Calculated properties

Compound  Space group  Case  Theory  Result
Ta2Au2C  #166  -  MS2  near-Fermi-level density of states (DOS, window half-width ≈ 0.2 eV) 0.499 states/eV per atom
Mn4GaGe3  #146  (10-10) biaxial strain, ε = +2.4%  PBEsol  near-Fermi-level density of states (DOS, window half-width ≈ 0.2 eV) 0.723 states/eV per atom; DOS spin polarization near EF 8.84 %; largest local spin magnetic moment μ_spin 1.924 μB; E(ε) − E(0) 9.227 meV per atom; half-trace of the in-plane stress tensor (compression negative) 5.250 GPa
Ir7Pt  #42  -  r2SCAN  near-Fermi-level density of states (DOS, window half-width ≈ 0.2 eV) 1.240 states/eV per atom
Ti5WZn2  #139  -  MS-B86bl  near-Fermi-level density of states (DOS, window half-width ≈ 0.2 eV) 1.371 states/eV per atom
Ga3BN2P2  #156  pressure: 6 GPa  r2SCAN  near-Fermi-level density of states (DOS, window half-width ≈ 0.2 eV) 0.074 states/eV per atom
Hf2PdN  Cmcm  +2% uniaxial strain along [100]  HSE12s  near-Fermi-level density of states (DOS, window half-width ≈ 0.2 eV) 0.517 states/eV per atom
NbPt5Pd2  #139  lattice parameters set to NbPt5Cu2 values  MS-PBEl  near-Fermi-level density of states (DOS, window half-width ≈ 0.2 eV) 0.833 states/eV per atom
MgTaPdAu  #99  -  HSE06  near-Fermi-level density of states (DOS, window half-width ≈ 0.2 eV) 0.464 states/eV per atom; ⟨vF⟩ 6.941 10⁵ m/s
Pt2In  #194  (0001) biaxial strain, ε = +2%  LDA  near-Fermi-level density of states (DOS, window half-width ≈ 0.2 eV) 0.394 states/eV per atom
Ag8Ni  I4/mmm  on the lattice of Pt8Ni  r2SCAN  near-Fermi-level density of states (DOS, window half-width ≈ 0.2 eV) 0.285 states/eV per atom
AuIn2  #225  (110) biaxial strain, ε = -1.5%  HSE06  near-Fermi-level density of states (DOS, window half-width ≈ 0.2 eV) 0.302 states/eV per atom; ⟨vF⟩ 13.51 10⁵ m/s; half-trace of the in-plane stress tensor (compression negative) -1.640 GPa
Ti6MoFe  #139  uniaxially strained by +2.25% along [001]  TPSS  near-Fermi-level density of states (DOS, window half-width ≈ 0.2 eV) 1.366 states/eV per atom
Ti2Se3  #166  uniaxially strained by -1% along [11-20]  GFN1-xTB (tight binding)  near-Fermi-level density of states (DOS, window half-width ≈ 0.2 eV) 4.670 states/eV per atom; E(ε) − E(0) 0.453 meV per atom; axial stress under uniaxial loading (tensile positive) -0.884 GPa
Sc4SSe5  #12  -  EV93  near-Fermi-level density of states (DOS, window half-width ≈ 0.2 eV) 0.064 states/eV per atom
SnZrSe3Te  #6  -  r²SCAN+rVV10  near-Fermi-level density of states (DOS, window half-width ≈ 0.2 eV) 0.164 states/eV per atom
RhNi3Ag2  #38  -  r2SCAN  near-Fermi-level density of states (DOS, window half-width ≈ 0.2 eV) 1.084 states/eV per atom; DOS spin polarization near EF -74.25 %; largest local spin magnetic moment μ_spin 0.783 μB